According to r2SCAN+D3(BJ), Ti2HgCl4 [C2/m, no. 12] has a theoretical widest band gap in the vicinity of the Fermi level of 0.312 eV and a theoretical occupied-unoccupied gap of 0.312 eV.

According to HSE06, a Pb substitutional on Rh in RhBO3 [R-3c, no. 167] (1-in-8 replacement) has a theoretical widest band gap in the vicinity of the Fermi level of 1.464 eV and a theoretical occupied-unoccupied gap of 0.000 eV.

According to r²SCAN, Cs3CuF6 [P-1, no. 2] has a theoretical widest band gap in the vicinity of the Fermi level of 4.262 eV and a theoretical occupied-unoccupied gap of 2.039 eV.

At the r2SCAN+rVV10 level, a neutral F vacancy defect (site 1 of 3) in MgSnFeF6 [C2, no. 5] (27-atom simulation cell) shows a theoretical widest band gap in the vicinity of the Fermi level of 0.978 eV and a theoretical occupied-unoccupied gap of 0.918 eV.